Calculated properties

Calculations on Al substituting for Ni at the coincidence interface of Si-terminated NiSi₂(111) with Ti-terminated TiN(111) (one solute atom per 0.88 nm², with TiN strained -2.8% and -2.8% to fit a 7:12 surface-cell match at 10.9° rotation) with r²SCAN (remark: not checked against measurements; an idealized interface, with no sites tried inside the TiN) yield a segregation energy at the most stable site, relative to a substitutional site in bulk NiSi₂ (negative = favorable segregation) of -1.07 eV.
Calculations on Al in place of Si at the Σ3 (111)[11̄0] symmetric tilt boundary of CaF2-structure NiSi₂ (1 solute atom per 0.88 nm²) with r²SCAN (remark: not checked against measurements) yield a segregation energy at the most stable site, relative to a substitutional site in bulk NiSi₂ (negative = favorable segregation) of 0.57 eV.